Simulation summary

crystal & space group & system & theory & remark & valence band maximum below the vacuum level [eV] \\
\hline
(11$\bar{2}$0)-oriented SnGeSeTe surface & R3m, #160 & 4.2 Å thick film & DFT (PBEsol) & - & 4.70 \\
alpha-alane (AlH$_3$) & - & (11$\bar{2}$0) surface plane, 11.2 Å thick film & HSE06@PBE & doubtful: the step to a band edge, which was taken from another method's bands, may not hold here & 7.29 \\